TcSi (space group P213), Pb substituting for Si, 1 in 16 | r2SCAN | lattice parameter a: 4.790 Å | average distance from the impurity site to the 13 nearest atoms: 2.841 Å | relative change in volume per atom: 2.861 %
As1 Ca2 Rh3 (space group R-3m), substitutional nickel impurity at the rhodium site, 1 in 12 | r2SCAN | lattice parameter a: 5.505 Å | c-axis length: 11.94 Å | average distance from the impurity site to the 12 nearest atoms: 2.857 Å | relative change in volume per atom: -0.851 %